Computed values

LAK on r2SCAN geometries run on amorphous InGaZnO4 (cooled at 3 K/ps), H atom (neighbours Ga at 1.61 Å (which has 4 O), In at 2.03 Å (5 O); nearest O at 2.48 and 2.65 Å) at an O vacancy holding one H (charge +1; as H on metal; the missing O was bonded to 1 In and 2 Ga; nearest metals Ga at 1.5 Å, Ga at 2.0 Å, In at 2.5 Å, In at 3.2 Å and Ga at 3.6 Å) (remark: such values missed their lab check, which had only other elements; a learned potential made the glass; includes a lasting rearrangement of the glass) finished: ²H quadrupole coupling constant C_Q = 0.095 MHz, electric field gradient asymmetry parameter = 0.09
DFT-r2SCAN run on alpha-quartz silicon dioxide, fluorine atom occupying an oxygen lattice site paired with a carbon atom occupying a silicon lattice site, charge 0, C1 symmetry, local vibrational mode: the 3rd highest of 4, in a phonon gap (remark: its lab check passed, but had no case like this; may lie within the host's longitudinal optical band) finished: ν_harm = 911 cm⁻¹, harmonic wavenumber ν̃ with the defect's carbon-12 atom replaced by carbon-13 = 907 cm⁻¹